Computed values

We ran PET-MAD-S 1.6 (machine-learned potential) on Ge4SSe2Te (I-4m2) (remark: without LO-TO splitting) and found that its highest Γ-point phonon frequency is 158 cm^-1. When MgAg2GeSe4 (C2) is calculated with MS1, the median optical transition energy is 4.699 eV. We ran r²SCAN on ordered InP0.5As0.5 (P-4m2) and found that its bulk elastic modulus is 63 GPa. When CSe2 (Pa-3) is calculated with r²SCAN+rVV10, the lattice parameter along the a axis is 7.062 angstrom, the ρ_calc is 3.205 g/cm3 and the mean NN distance is 1.692 angstrom. When Ba2HfOS3 (Immm) (+0.5% biaxial strain in the (001) plane) is calculated with r²SCAN, the cell volume per atom is 24.3 Å3/atom. When Sr4Hf3O10 (strontium hafnium oxide) (I4/mmm) (+0.5% biaxial strain in the (110) plane) is calculated with PBEsol, the effective mass of electrons is 0.49 mₑ. We ran HSE06+BSE on C2H3As (Cmc21) and found that its E_b (lowest direct exciton) is 2.210 eV and its E_X (lowest bright state) is 3.462 eV. When SrPdPO6 (P312) is calculated with r²SCAN, the Hill shear modulus is 55.66 GPa, the VRH Young's modulus is 145.1 GPa, the C11 is 261.9 GPa, the C12 is 122.0 GPa, the C13 is 66.14 GPa and the C33 is 146.1 GPa. When CoPd3Sn4 intermetallic (P-3m1) is calculated with BLYP, the density of states within about 0.2 eV of the Fermi energy is 0.513 states/eV per atom. We ran HSE06 on Hg2Zn5S5Se2 (R3m) (+1.6% biaxial strain in the (0001) plane) and found that its computed band gap E_g is 1.71 eV. When TaTi5 intermetallic (P6/mmm) is calculated with r²SCAN, the density of states within about 0.2 eV of the Fermi energy is 1.030 states/eV per atom. We ran PBEsol on MgFe2O4 (Fd-3m) (remark: not the ground state; doubtful) and found that its net magnetization is 1.21 Bohr magnetons per atom. Experiment gives it a saturation moment per atom of 0.157 μB (spinel). We ran HSE06 on double perovskite NaLa2TaO6 and found that its minimum first-shell distance around O is 1.978 angstrom and its longest center-to-vertex distance in the O coordination polyhedron is 2.000 angstrom. We ran MACE-MPA-0 (machine-learned potential) on Co6Sn5Al intermetallic (Cmmm) (+1.2% biaxial strain in the (010) plane) and found that its cell volume per atom is 14.7 Å3/atom. We ran r²SCAN on Ir2HgGa (Fm-3m) (remark: doubtful) and found that its R at 589 nm is 45.93 %, its refractive index at 589 nm is 2.895 and its Im(ñ) at 589 nm is 2.499. When TiRuNi2Si5 (P3m1) is calculated with PET-OMat-S (machine-learned potential), the bulk elastic modulus is 153 GPa. When Fe3CuO (Pm-3m) is calculated with PBEsol+SOC, the computed band gap E_g is 0.00 eV. We ran PBEsol on Pb7STe6 (R-3m) (at 2 GPa) and found that its cell volume per atom is 31.0 Å3/atom. When T′-type La3Ni2O6 (at 2 GPa) is calculated with r²SCAN, the density of states within about 0.4 eV of the Fermi energy is 0.192 states/eV per atom. We ran PBEsol on Ga7N3As3Sb (Imm2) (+2% uniaxial strain along [100], other dimensions held) and found that its strain-induced change in total energy is 2.803 meV per atom and its axial stress under uniaxial loading (tensile positive) is 2.420 GPa. We ran r²SCAN-L on Hf2CoRh (P4/mmm) and found that its computed band gap E_g is 0.00 eV. We ran LDA on LiTiPtGa intermetallic (F-43m) and found that its effective mass of electrons is 0.73 mₑ. We ran MACE-MPA-0 (machine-learned potential) on Na2CdGeSe3Te (Cm) (remark: without LO-TO splitting) and found that its highest Γ-point phonon frequency is 250 cm^-1. We ran r²SCAN on IrGe4 (P3121) and found that its lattice parameter along the a axis is 6.233 angstrom, its c-axis length is 7.804 angstrom, its ρ_calc is 9.159 g/cm3 and its mean NN distance is 2.552 angstrom. As measured, IrGe4 (P3121) has a = 6.211, c = 7.77 Å (hexagonal).